First-principles data

* a-InGaZnO (In:Ga:Zn = 1:4:1), O atom (neighbours Zn at 1.92 Å (which has 3 O), In at 1.99 Å (5 O), In at 2.15 Å (6 O); 2.84 Å from the defect) at interstitial H (charge -1; as H on metal; nearest metals Zn at 1.7 Å, Zn at 1.7 Å, Ga at 2.6 Å, Ga at 3.1 Å and In at 3.3 Å): r2SCAN (remark: such values missed their lab check; a learned potential made the glass; usually not the lowest form at this charge) oxygen-17 quadrupolar coupling C_Q 4.67 MHz, η (EFG) 0.80
* amorphous Ga-Zn oxide (Ga:Zn = 1:2), O atom (bonded to 4 Zn; 3.67 Å from the defect) at an O vacancy holding one H (charge -1; as H on metal; the missing O was bonded to 1 Ga and 2 Zn; nearest metals Zn at 1.4 Å, Ga at 1.6 Å, Zn at 2.3 Å, Zn at 3.2 Å and Zn at 3.3 Å): HSE06 on r2SCAN geometries (remark: such values missed their lab check; a learned potential made the glass; metals trap two of the electrons, and in HSE06 such forms are almost never as stable as charge +1) oxygen-17 quadrupolar coupling C_Q 4.11 MHz